Calculated properties

DD-r2SCAN run on GaN, Pd_Ga defect, N↑ − N↓ equivalent to 3 μB at q = 0 and 2 μB at q = -1 (remark: from an extrapolated curve; such barriers missed their lab check, and real ones can be far lower) finished: classical barrier to electron trapping by the defect in charge state 0, from configuration-coordinate curves = 0.45 eV
HSE06 on r2SCAN+rVV10 geometries run on anatase TiO2:Te (4 Te_Ti per 8 f.u.), single SQS, zero stress, space group P1 (remark: not checked against measurements; the anatase cell is partly reconstructed; functionals give different forms of the anatase cell) finished: calculated band-gap energy = 3.83 eV
DFT-r2SCAN run on Pca2₁ HfO2 with 6.25% Sr on cation sites, compensated by vacancies on 3.12% of O sites, (111) layer biaxially strained by 0%, one Hf30Sr2O62 quasirandom cell, no configurational averaging (remark: not checked against measurements) finished: unit-cell parameter a = 5.272 Å, lattice constant b = 5.036 Å, cell parameter c = 5.112 Å
HSE06-D3(BJ)//r2SCAN+rVV10 run on otherwise hydrogen-covered GaN (0001) face with a single Al atom incorporated at the closest equivalent outermost-layer site not directly bonded to the reaction center, reaction NH2* + H* → NH3(g) (recombinative desorption) at two neighbouring top atoms (Ga-NH2 and Ga-H), 3/4 ML H, 1.05 nm² supercell (remark: r2SCAN+rVV10 missed its lab check on barriers; the surface rearranged as it relaxed) finished: activation energy from the start of the reaction path = 1.76 eV, barrier for the back reaction of the adsorbed products = 0.56 eV, overall reaction barrier, maximum energy rise from any state to a subsequent state, including product desorption = 3.05 eV
r2SCAN-D4//ωB97X-D3(BJ) run on the gas-phase dissociation Si(SiMe3)F2 → SiF2 + SiMe3 (remark: not checked against measurements) finished: bond dissociation energy (BDE) at 0 K = 1.56 eV
RPBE on r2SCAN geometries run on NiSi (Pnma), dissolved Al, rich limits set by the pure elements or spontaneous vacancies, ignoring other compounds (remark: not checked against measurements) finished: activation energy for interstitial diffusion at equilibrium under Ni-rich conditions, referenced to the most stable site = 4.55 eV, activation energy for interstitial diffusion at equilibrium under Si-rich conditions, referenced to the most stable site = 3.63 eV
LAK on r2SCAN geometries run on amorphous In-Ga-Zn oxide (In:Ga:Zn = 1:2:1), In atom (bonded to 5 O; to 6 O without the defect; 2.53 Å from the defect) at an O vacancy (charge 0; the missing O was bonded to 3 In and 1 Ga; nearest metals In at 1.3 Å, Ga at 2.0 Å, In at 2.4 Å, In at 2.5 Å and Zn at 3.1 Å) (remark: such values missed their lab check, which had only other elements; a learned potential made the glass) finished: ¹¹⁵In C_Q = 169 MHz
ωB97M-V//ωB97X-D3(BJ) run on gaseous Hf(NMe2)(OMe), name: (dimethylamido)(methoxo)hafnium (remark: more diffuse functions might bind the anion more) finished: contribution of hafnium 5d atomic orbitals to the molecular orbital holding the excess electron in the relaxed anion = 93 %, fraction of the excess-electron orbital not spanned by the occupied free-atom shells at the anion equilibrium geometry = 6 %, RMS radius of the excess-electron orbital in the relaxed anion = 1.8 Å